Computed values

AsBiGaIn (R3m, no. 160), neutral point defect v$_{Ga}$, 28-atom host supercell, chemical potentials taken from the elemental phases
functional: MACE-MPA-0 (machine-learned potential)
E$_f$: 0.53 eV

AsCNb$_2$ MAX phase, neutral point defect v$_{As}$, 32-atom host supercell, chemical potentials taken from the elemental phases
functional: vdW-DF-cx
remark: doubtful: it includes the strain energy of another functional's geometry
E$_f$: 2.75 eV

Mo$_2$NbS$_8$W (P3m1, no. 156), neutral point defect v$_{Mo}$ (site 2 of 2), 36-atom host supercell, chemical potentials taken from the elemental phases
functional: rev-vdW-DF2
remark: doubtful: it includes the strain energy of another functional's geometry
E$_f$: 6.79 eV

CsCl-type HgLa (Pm$\bar{3}$m, no. 221), neutral point defect v$_{Hg}$, mercury-rich, 32 atoms/cell
functional: PET-MAD-S 1.6 (machine-learned potential)
E$_f$: 1.63 eV

As$_2$Se$_3$ (C2/m, no. 12), neutral point defect v$_{Se}$ (site 3 of 3), arsenic-rich, 30 atoms/cell
functional: PBE+D3(BJ)
E$_f$: 1.33 eV

beta-Cl$_3$Ti (P6$_3$/mcm, no. 193), neutral point defect C$_{i}$, titanium-rich, 24 atoms/cell
functional: DFT (PBEsol)
remark: doubtful: it includes the strain energy of another functional's geometry
E$_f$: 3.60 eV

Ga4Te3S (P3m1), neutral S vacancy, 32-atom cell, from the pure elements
functional: PET-OMAD-S+D3(BJ) (machine-learned potential)
E$_f$: 3.22 eV

Bi$_2$GeTe$_4$, neutral point defect v$_{Bi}$ (site 2 of 2) in a sheet, biaxial strain ε$_∥$ = +1%, cell size 28 atoms, pure-element references
functional: SevenNet-0 (machine-learned potential)
E$_f$: 1.05 eV

alpha-AlF3 (R-3c), neutral Al interstitial, 32-atom cell, F-rich
functional: WC
remark: doubtful: it includes the strain energy of another functional's geometry
E$_f$: 20.60 eV

GaInTe$_2$ (P$\bar{6}$m2, no. 187), neutral point defect v$_{In}$, 32-atom host supercell, chemical potentials taken from the elemental phases
functional: PBE+D4
remark: doubtful: it includes the strain energy of another functional's geometry
E$_f$: 1.85 eV

Ge$_3$Pt$_8$Si$_5$ (Pm, no. 6), neutral point defect v$_{Ge}$ (next to 2 Ge and 6 Pt), 32-atom host supercell, chemical potentials taken from the elemental phases
functional: DFT (PBE)
remark: doubtful
E$_f$: 0.48 eV

GeSb2Te4, neutral Te vacancy (next to 3 Ge) in a sheet, 28-atom cell, from the pure elements
functional: DFT (PBE)
E$_f$: 1.71 eV